Simulation summary

| Crystal | Space group | Theory | Remark | Maximum zone-center phonon frequency (no LO-TO splitting) [1/cm] |
|---|---|---|---|---|
| AuKCs2F6 | Fm-3m | HSEsol | doubtful: the cells may be in different spin or electronic states, so their differences needn't come from the stated change; without LO-TO splitting | 486 |
| Ga5ScN6 | P-4m2 | r2SCAN | without LO-TO splitting | 741 |